Within r2SCAN meta-GGA, RbAg2PO4 [#121] is found to have a density of 5.50 g/cm³, an energy above competing phases of -7 meV/atom and a cohesive energy of 4.27 eV/atom.
NaThMnH6 [F-43m] was studied in r2SCAN meta-GGA, where its density equals 6.18 g/cm³, its energy above competing phases equals -66 meV/atom and its cohesive energy equals 3.14 eV/atom.
MgSiO3 (magnesium metasilicate) [#61] was studied in r2SCAN meta-GGA, where its density equals 3.21 g/cm³, its energy above competing phases equals -6 meV/atom and its cohesive energy equals 6.05 eV/atom. When MgSiO3 (Pbca) is measured, the density is 3.2 g/cm³ (enstatite, approximate value).
Within r2SCAN meta-GGA, Th3P4-type Nd3Te4 is found to have a density of 7.16 g/cm³, an energy above competing phases of 57 meV/atom and a states at Fermi level of 0.70 per eV per atom. Measurements on Nd3Te4 (I-43d) find a density of 7.41 g/cm³ (cubic, theoretical density).
Within r2SCAN meta-GGA, PdTl2 [#225] is found to have a density of 11.62 g/cm³, an energy above competing phases of 32 meV/atom, a cohesive energy of 2.89 eV/atom and a states at Fermi level of 0.37 per eV per atom.
NaAcPd4 [F-43m] was studied in r2SCAN meta-GGA, where its density equals 9.56 g/cm³, its cohesive energy equals 4.12 eV/atom and its states at Fermi level equals 0.458 per eV per atom.
Within r2SCAN meta-GGA, Pd2PtGa6 [#164] is found to have a density of 8.80 g/cm³, an energy above competing phases of 15 meV/atom, a cohesive energy of 3.94 eV/atom and a states at Fermi level of 0.35 per eV per atom.
SnI2 (tin(II) iodide) [#164] was studied in r2SCAN+rVV10, where its density equals 5.07 g/cm³, its energy above competing phases equals -187 meV/atom and its cohesive energy equals 2.65 eV/atom. Experiment gives SnI2 (C2/m) a density of 5.28 g/cm³ (298 K) and a cohesive energy of 168 kcal/mol, or 2.43 eV per atom (298 K).
PdAu2Hg [#123] was studied in r2SCAN meta-GGA, where its density equals 16.61 g/cm³, its energy above competing phases equals -14 meV/atom, its cohesive energy equals 2.98 eV/atom and its states at Fermi level equals 0.23 per eV per atom.
Within r2SCAN meta-GGA, NaMoO2(AsO4) [#29] is found to have a density of 3.85 g/cm³, an energy above competing phases of -13 meV/atom and a cohesive energy of 4.80 eV/atom.
A15 Zr3Sn [#223] was studied in DFT (PBEsol), where its density equals 7.56 g/cm³ and its states at Fermi level equals 1.54 per eV per atom.
VNi3 [#194] was studied in r2SCAN meta-GGA, where its density equals 8.66 g/cm³, its cohesive energy equals 4.86 eV/atom and its states at Fermi level equals 0.551 per eV per atom.